[PBE0@PBE] wurtzite magnesium telluride, -1% biaxial strain in the (0001) plane: calculated E_g = 3.8 eV; vs measured: unstrained MgTe (β, wurtzite, P63mc): band gap 3.49 eV (direct)
[PBEsol] rhombohedral Mn2NiLiSb2 in R3m, #160: calculated E_g = 0.0 eV
[r2SCANh] monoclinic Rb2SrCaBr6 in P21/c, #14: calculated E_g = 5.8 eV
[r²SCAN] rhombohedral In2GaAlO6 in R3, #146: calculated E_g^dir = 3.010 eV
[PBEsol+U] trigonal PbZn5S6 in P3m1, #156: m_e* = 0.84 m₀
[r²SCAN] tetragonal BaTiO3 in P4mm, +2% uniaxial strain along [100]: cell parameter along the c axis = 4.072 Å, D_calc = 5.935 g/cm³, avg. NN distance r_NN = 2.091 Å, maximum first-shell bond length around oxygen = 2.031 Å, average strain perpendicular to the loading direction = -0.689 %; vs measured: unstrained BaTiO3 (perovskite, P4mm): density 6.02 g/cm³; unstrained BaTiO3 (tetragonal, P4mm): a = 3.994, c = 4.022 Å (polycrystal, X-ray diffraction)
[PBE+D3(BJ)] monoclinic Pt2SSe3 in Cm, #8: distance from sulfur to the closest atom in its first coordination shell = 2.418 Å, maximum first-shell bond length around sulfur = 2.435 Å
[PET-OMat-S (machine-learned potential)] tetragonal BaFe2SnO6 in P4/mmm, #123: bulk modulus B_0 = 140 GPa
[PBEsol] tetragonal HfNbNi2 in P4/mmm, #123: cell length a = 3.054 Å, cell parameter along the c axis = 6.298 Å, D_calc = 10.99 g/cm³, avg. NN distance r_NN = 2.662 Å, distance from nickel to the closest atom in its first coordination shell = 2.651 Å
[MACE-MPA-0 (machine-learned potential)] cubic CoTi2O4 in Fd-3m, #227: bulk modulus B_0 = 162 GPa
[PET-OMat-S (machine-learned potential)] Fe5Mn4Pt in P4/mmm: lowest zone-centre optic mode frequency (negative when imaginary) = 64.46 1/cm
[rev-vdW-DF2] hexagonal MoTaTe4 in P-6m2, #187, -1% biaxial strain in the (0001) plane: mean atomic volume = 26 A^3/atom
[PET-OMAD-S (machine-learned potential)] rhombohedral Hf3Si3N8 in R3, #146 (remark: without LO-TO splitting): highest Γ-point phonon frequency = 906 1/cm
[vdW-DF-cx] tetragonal La2RuVO6 in P4/mmm, #123: density of states within about 0.2 eV of the Fermi energy = 0.488 states/eV per atom, spin polarization near the Fermi level = 58.78 %, largest local spin magnetic moment μ_spin = 1.138 μB
[PBEsol] CuPt-ordered InGaSb2 in R3m: lowest zone-centre optic mode frequency (negative when imaginary) = 33.85 1/cm
[PBEsol] tetragonal Co3Pt2Cu3 in P-4m2, #115, +2.25% uniaxial strain along [001]: average strain perpendicular to the loading direction = -0.864 %
[PBEsol] monoclinic La2GeSiO7 in Cm, #8, on the lattice of In2GeSiO7: hole effective mass (harmonic mean over directions) = 2.218 m₀
[LDA] InGa2Al2P5 in Imm2: calculated E_g^dir = 1.375 eV
[PET-OMat-S (machine-learned potential)] monoclinic In2GaAlP2As2 in Pm, #6, Pm order with 62% unlike pairs: mean atomic volume = 25 A^3/atom
[PBEsol+D3] CuAu-ordered copper indium diselenide, +2% biaxial strain in the (001) plane: lowest zone-centre optic mode frequency (negative when imaginary) = 49.15 1/cm
[PBEsol] tetragonal YGaAl2N4 in P-42m, #111: C13 = 140.1 GPa, C33 = 221.7 GPa, C44 = 74.55 GPa
[PBEsol] orthorhombic HfTiSi2 in Cmmm, #65, at 10 GPa: density of states within about 0.2 eV of the Fermi energy = 0.444 states/eV per atom
[PBEsol] tetragonal Mn2PtPd5 in P4/mmm, #123: heat of formation = -0.2 eV/atom
[PBE] orthorhombic Sr2ScMnO5F in Pmmm, #47 (remark: not the ground state): net magnetization = 0.3 μ_B/atom